In<sub>2</sub>AlGaO<sub>6</sub> in R3, neutral Ga on the In site (site 1 of 2), 40-atom host supercell, chemical potentials taken from the elemental phases / SevenNet-0 (machine-learned potential) / formation energy -0.77 eV
W<sub>2</sub>SSe<sub>3</sub> in P3m1, Br replacing Se (site 1 of 3), 1 out of 12 / PBE+D3(BJ) (remark: doubtful) / lattice constant c 12.63 Å / mean distance from the doped site to its 3 nearest neighbours 2.611 Å / change in volume per atom -0.535 %
ZrO<sub>2</sub> in P4<sub>2</sub>/nmc, neutral vacancy on the Zr sublattice, in the oxygen-rich limit, using a cell of 24 atoms / LDA / formation energy 5.89 eV
CaBe<sub>2</sub>As<sub>2</sub> in P-3m1, (11-20) surface, film thickness 9.5 Å / optB86b-vdW / ionization energy 4.12 eV
Zr6CN5 in P-3m1, neutral Zr vacancy (site 3 of 3), 36-atom cell / GGA-PBEsol / density of states within about 0.4 eV of the Fermi level 0.271 states/eV per atom
HfZrSe<sub>4</sub> in R-3m, (11-20) surface, film thickness 7.4 Å / r²SCAN / work function 4.86 eV
ZnGeN2 in P21/c, (010) surface, 12.7 Å film / GGA-PBEsol / computed smallest direct gap 1.483 eV; vs observed: bulk ZnGeN2 (Pna21): band gap = 3.4 eV (photoluminescence)
Cu<sub>2</sub>InAlO<sub>4</sub> in P-3m1, (10-10) surface, film thickness 10.6 Å / GGA-PBEsol / electron affinity 4.50 eV
InAl<sub>5</sub>As<sub>6</sub> in P1, neutral Li at an interstitial site, 24-atom host supercell, chemical potentials taken from the elemental phases / GGA-PBE (remark: doubtful: it includes the strain energy of another functional's geometry) / formation energy 0.46 eV
Hf<sub>3</sub>ZrSe<sub>8</sub> in P2/m, neutral vacancy on the Hf sublattice (site 1 of 3), 24 atoms per supercell / PBE+D3(BJ) (remark: doubtful: the moment doesn't fit the electron count, so bands are partly filled on this k-mesh) / computed gap between filled and empty levels 0.000 eV
SrAl<sub>4</sub>, (100) slab, with a thickness of about 9 Å / GGA-PBEsol / lattice constant a 4.413 Å / lattice constant b 11.20 Å / mean distance to the nearest neighbour 2.788 Å / height between the outermost atoms 6.932 Å
HfPt2S6 in P-31m, sheet, 1 layer / rVV10 / electron affinity 4.71 eV
hexagonal TaSi<sub>2</sub>, (0001) surface, film thickness 11.0 Å / GGA-PBEsol / work function 4.27 eV; vs observed: TaSi2 (P6222): work function = 4.71 eV (298 K)
Fe<sub>2</sub>Ni in P-3m1, (10-11) surface, film thickness 4.0 Å / GGA-PBEsol / magnetic moment 2.07 μB per atom
cubic SrTiO<sub>3</sub>, Pb replacing Sr, 1 out of 7 / GGA-PBE / substitution energy 4.29 eV
GaInP<sub>2</sub> in C2/m, As replacing P, 1 out of 18 / r²SCAN / density of states within about 0.4 eV of the Fermi level 0.435 states/eV per atom
CeZrO<sub>2</sub>S<sub>2</sub> in R3m, neutral vacancy on the Ce sublattice, 24 atoms per supercell / PBE+D3(BJ) / mean outward shift of the defect site's first shell of neighbours 0.136 Å / largest shift of a host atom 2.126 Å
WMoS2Se2, sheet / GGA-PBE / computed widest gap near the Fermi level 1.588 eV / computed gap between filled and empty levels 1.588 eV
elpasolite Rb<sub>2</sub>NaYF<sub>6</sub>, Sc replacing Y, 1 out of 4 / r²SCAN / lattice constant a 8.760 Å / mean distance from the doped site to its 6 nearest neighbours 2.032 Å
Li<sub>2</sub>TaNbO<sub>6</sub> in R-3, Ti replacing Nb, 1 out of 4 / GGA-PBEsol / lattice constant a 5.148 Å / lattice constant c 13.71 Å / mean distance from the doped site to its 6 nearest neighbours 1.961 Å / change in volume per atom -0.779 %
Ga<sub>3</sub>PAs<sub>2</sub> in P3m1, (11-20) surface, film thickness 5.9 Å / GGA-PBE / surface energy 0.64 J/m²
Ti<sub>3</sub>W<sub>3</sub>Al<sub>2</sub>C<sub>4</sub> in P-3m1 / GGA-PBEsol / density of states within about 0.4 eV of the Fermi level 0.355 states/eV per atom
Sn<sub>3</sub>SSe<sub>2</sub> in P-3m1, (10-10) surface, film thickness 3.6 Å / GGA-PBEsol / work function 4.36 eV
metacinnabar (HgS), (110) surface, film thickness 4.2 Å / GGA-PBE / electron affinity 4.25 eV
Al2Cu in C2/m, (100) surface, 8.0 Å film / LDA / computed band gap 0.00 eV; vs observed: bulk Al2Cu (Al2Cu type, I4/mcm): band gap = 0 eV (a metal, no gap)
TiTaRu<sub>2</sub> in Fm-3m, (110) surface, film thickness 4.4 Å / GGA-PBE / work function 4.32 eV
orthorhombic CsPbBr<sub>3</sub>, (010) surface, film thickness 9.1 Å / GGA-PBE / computed band gap 3.25 eV
wolframite InTaO4 in P2/c, (010) surface, 17.4 Å film / MACE-MPA-0+D3(BJ) (machine-learned potential) / surface energy 1.08 J/m²
Ga<sub>2</sub>Al<sub>2</sub>As<sub>3</sub>P in Fmm2 / GFN1-xTB (tight binding) / shear modulus (Hill average) 31.47 GPa / Young's modulus (Hill average) 81.05 GPa / energy of mixing from GaAlAs2 and GaAlP2 in the P-4m2 structure -18.52 meV/atom / Poisson's ratio (Hill average) 0.288 / Vickers hardness (empirical estimate) 4.752 GPa / longitudinal speed of sound in a polycrystal 5.045 km/s
MgSiN<sub>2</sub> in P3m1 / GGA-PBEsol / computed band gap 1.53 eV; vs observed: MgSiN2 (Pna21): band gap = 5.6 eV (X-ray emission and absorption)
L10 MnGa in P4/mmm, (101) surface, film thickness 8.7 Å / GGA-PBE / density of states within about 0.2 eV of the Fermi level 0.682 states/eV per atom / spin polarisation near the Fermi level -29.65 % / largest spin moment on one atom 2.993 μB
HfO2 in Pbca, (001) surface, 15.2 Å film / PBE0@PBE / ionization energy 8.81 eV